Simulation summary

| Crystal | System | Functional | Hirshfeld atomic charge q(Hf) in the product [e] | Hirshfeld atomic charge of the silicon at the reaction centre in the product [e] |
|---|---|---|---|---|
| gas-phase reaction Hf(MeCp)2(CH3)2 + cyclo[OSiH2OSiH2OSiH2] → Hf(OSiH2OSiH2OSiH2(cyclo[C(CH3)CHCHCHCH]))(MeCp)(CH3)2 | second reactant: a molecular model of a siloxane ring of three Si; surface modeled: silica | ωB97X-D3(BJ) | 0.67 | 0.40 |